Computed values

We ran DD-r2SCANH with spin-orbit coupling on Hg3C2H2 in I213 and found that its calculated bandgap is 5.54 eV. When B3Li4N3Se2 in R32 is calculated with DFT-r2SCAN, the B0 is 56 GPa. We ran r2SCAN+U on Li2Fe3OsO8 in Cc and found that its formation energy per atom is -1.69 eV atom⁻¹. We ran r2SCAN+U on Fe2Mo3O8 in P63mc and found that its formation energy per atom is -1.78 eV atom⁻¹. We ran DFT-HSE06 on As2HfK2 in Ibam and found that its calculated minimum direct band gap is 1.26 eV. We ran DFT-PBEsol on Al2LaPt2 in I4/mmm and found that its net magnetization is 0.00 μB per atom. We ran DFT (LDA) on Co3NbV2 in R3m and found that its theoretical density is 8.68 g/cm^3 and its electronic DOS g(EF) is 1.15 per eV per atom. We ran DFT-HSE06 on O2RbSc in R-3m and found that its calculated minimum direct band gap is 5.32 eV. We ran DFT-r2SCAN on F2PdXe2 in I4/mmm and found that its calculated bandgap is 0.00 eV. When AcO4Pa in C2/c (NM calculation) is calculated with DFT-r2SCAN, the formation energy per atom is -3.89 eV atom⁻¹. When BaGdSb in I4/mmm is calculated with DFT-r2SCAN, the formation energy per atom is -1.05 eV atom⁻¹. When AuCs2CuF8 in Immm is calculated with DFT-r2SCAN, the calculated bandgap is 1.76 eV. We ran DFT-HSE06 on AgNaO2 in C2/c and found that its calculated bandgap is 1.89 eV. We ran DFT-r2SCAN on SrHg2 in P6/mmm and found that its theoretical density is 9.45 g/cm^3, its energy above the convex hull of competing phases is -55 meV/atom, its cohesive energy is 1.47 eV atom⁻¹ and its electronic DOS g(EF) is 0.54 per eV per atom. When AsCuMg in Pnma is calculated with DFT-r2SCAN, the calculated bandgap is 0.25 eV. We ran DFT-r2SCAN on TiPdGe in P21/m and found that its theoretical density is 8.10 g/cm^3, its energy above the convex hull of competing phases is 7 meV/atom, its cohesive energy is 4.95 eV atom⁻¹ and its electronic DOS g(EF) is 0.34 per eV per atom.